Computed values

compound  symmetry  system  functional  remark  result
(2×1) Si(100) with one fluorine atom chemisorbed on each atom of the surface dimers  -  etch step (*Si)2(*SiF)Si• + HCl(g) → (*Si)2(*SiF)SiCl + H(g) (the dangling bond taking Cl from HCl), simulation box with 1.18 nm² in-plane area  rev-vdW-DF2//r2SCAN+rVV10  not checked against measurements  reactant adsorption energy (negative if bound) -0.29 eV; energy of the separated products relative to the separated reactants 0.51 eV; adsorbed product complex energy with respect to the isolated reactants 0.47 eV; E_des of the gaseous product 0.04 eV
free-standing defect-free graphene with one Na adatom, at 6% biaxial tensile strain  -  -  HSE06+rVV10 on r2SCAN+rVV10 geometries  the same calculation in r2SCAN+rVV10 missed its lab check  E_ads at the most favorable site, referenced to the isolated atom, positive for binding 1.36 eV; ETS − E_free atom for penetration through the sheet 9.67 eV
Al(Me-amd)I2 on IrAl(110), mixed Al/Ir termination  -  Me-amd: N,N'-dimethylacetamidinate  detailed balance with unit sticking on r2SCAN+rVV10//rev-vdW-DF2  the same calculation in rev-vdW-DF2 missed its lab check on binding energies; an adsorbate has partly split; some starts fell apart, so it may be short-lived  log10(kd/s⁻¹) for desorption at 200 °C -9.0; log10(kd/s⁻¹) for desorption at 300 °C -3.7; log10(kd/s⁻¹) for desorption at 400 °C -0.1
P21/c monoclinic ZrO2 with 6.25% Ga and 6.25% Sc cation-site substitution and 3.12% compensating O-site vacancies  -  zero stress, one Zr28Ga2Sc2O62 special quasirandom structure (SQS)  HSE06  not checked against measurements  mean electronic dielectric constant 4.40
La4Al5Br2  Cmmm  geometry optimized at the r²SCAN level, axis convention c < a < b  LAK + Boltzmann transport with a constant relaxation time  the same calculation in r2SCAN missed its lab check on Hall coefficients for a constant mean free path; so anisotropic that a polycrystal's value can lie far from the mean  ordinary Hall coefficient R0 at 295 K in a weak field parallel to a (negative for electron-like carriers) -16.3 ×10⁻¹⁰ m³/C; ordinary Hall effect (OHE) coefficient in a weak b-axis magnetic field at 295 K (negative for electrons) -14.7 ×10⁻¹⁰ m³/C; 295 K low-field ordinary Hall coefficient (B along c, electrons negative, holes positive) -10.9 ×10⁻¹⁰ m³/C; ordinary ⟨RH⟩ (295 K, B → 0, orientation average) -14.0 ×10⁻¹⁰ m³/C
the aqueous equilibrium [YCl(H2O)7]²⁺ + Cl⁻ ⇌ [YCl2(H2O)6]⁺ + H2O  -  -  ωB97M-V/C-PCM//B3LYP-D4 with no outer waters  the same calculation in ωB97M-V/SMD missed its lab check  log10 of the stability constant at 25 °C 6.2
thermal ALD of TiAl on Al-terminated γ-TiAl(110) from TiI4, then Al(CH3)3, then H2  -  doses: 10 Pa for 2 s then 100 Pa for 10 s then 100 Pa for 10 s, with 5 s purges  a mean-field microkinetic model on rev-vdW-DF2 (worse than guessing on published processes)  this model missed its lab check; saturation is unsure, as dense layers rebuild the surface; no growth of TiAl, with solid TiC favoured; that may be false, as this functional puts deposition too far uphill; not yet steady  net Al GPC at 100 °C 0.00 atoms/nm²; net Ti GPC at 100 °C 0.013 atoms/nm²; net Al GPC at 300 °C 0.025 atoms/nm²; net Ti GPC at 300 °C 0.00 atoms/nm²
gaseous SiCl3(OH)⁺  -  doublet, cation of: trichloro(hydroxy)silane  ωB97X-D3(BJ)  -  Hirshfeld partial charge on silicon 0.52 e; min. signed Hirshfeld charge on one Cl atom 0.05 e; max. Hirshfeld charge on one Cl atom 0.22 e; Hirshfeld charge of the hydroxo ligand -0.01 e; integrated spin density on the Si atom (Hirshfeld partitioning) 0.01; minimum Hirshfeld atomic spin population ρs(Cl) 0.00
amorphous In2O3  -  O atom (bonded to 3 In at 2.02 to 2.42 Å), defect-free, quenched sample 2  r2SCAN  such values missed their lab check; a learned potential made the glass  oxygen-17 quadrupolar coupling C_Q 4.96 MHz; asymmetry ηQ of the quadrupole coupling tensor 0.40
gas-phase silylation Si(CH3)3(N(CH3)2) + Si2H6 → CH3N(CH3)Si(CH3)2SiH3 + SiH3CH3  -  -  ωB97X-D3(BJ)  -  molar activation entropy from infinitely separated reactants along the singlet reaction path at 1 bar and 298 K -198.1 J/(mol K); ZPE contribution to ΔH‡ relative to the separated reactants on the singlet surface 11.3 kJ/mol
*CCHCHC → *CCHCC + *H over Co(0001)  -  -  harmonic transition-state theory on rev-vdW-DF2  this method missed its lab check on barriers  log10(kf/s⁻¹) at 200 °C 0.2; log10(kf/s⁻¹) at 300 °C 2.5; log10(kf/s⁻¹) at 400 °C 4.1; base-10 logarithm of the per-site reverse rate constant in s⁻¹ at 300 °C and unit coverages 4.5
amorphous phase of InGaZnO4 (3 K/ps quench)  -  In atom (bonded to 5 O; 3.65 Å from the defect) at an O vacancy (charge 0; the missing O was bonded to 1 Ga and 2 Zn; nearest metals Zn at 1.5 Å, Ga at 1.7 Å, Zn at 1.9 Å, Zn at 3.2 Å and Zn at 3.5 Å)  r2SCAN  not checked against measurements; a learned potential made the glass; with the core hole its sign may differ  initial-state contribution to the In 1s binding energy shift from the average over In atoms in the defect-free film -0.05 eV; initial-state In 1s core-level binding energy shift relative to the same atom in the defect-free structure 0.00 eV